Calculations on triclinic C$_2$Cl$_{16}$Si$_6$ in P$\bar{1}$ with HSE06+D3(BJ) yield a calculated direct band gap of 5.936 eV. Calculations on tetragonal Mg$_2$SnS$_4$ in I$\bar{4}$2m (+3.6% (100) biaxial strain, out-of-plane dimension fixed) with DFT (LDA) yield a calculated direct band gap of 2.172 eV. Measurements on unstrained Mg2SnS4 (orthorhombic, Pnma) find a band gap of 2.05 eV (approximate).